DFT results

| Compound | System | Method | Remark | C interstitial migration barrier along [-111] [eV] | C interstitial migration barrier along [1-12] [eV] |
|---|---|---|---|---|---|
| diffusion of C along the Mo(110)–Ru(0001) coincidence boundary | surface cell ratio 15:16, misorientation 24.7°, Ru strain ε1 = 3%, ε2 = 0.9% | r2SCAN | this method missed its lab check; an idealized interface | 1.64 | 1.64 |